PBEsol run on Nb4CoSi [P4/mcc], (001) surface, no spin finished: work function = 4.37 eV
PBEsol run on orthorhombic MoW [Cmmm, orthorhombic], (112) face finished: work function = 4.43 eV
r2SCAN run on monoclinic Mg6BaSi2 [C2/m, monoclinic], (10-1) face finished: work function = 3.22 eV
r2SCAN+rVV10 run on hexagonal Co2SbSe [P-6m2, hexagonal], (11-23) face finished: work function = 4.71 eV